Compound  Case  Method  Remark  C_Q(¹¹⁵In) [MHz]
low-density a-InGaZnO4 (ρ = 5.53 g/cm³)  In atom (bonded to 4 O at 2.04 to 2.11 Å), quenched, defect-free, sample ID 6  r2SCAN with semicore states  such values missed their lab check, which had only other elements; a learned potential made the glass  -209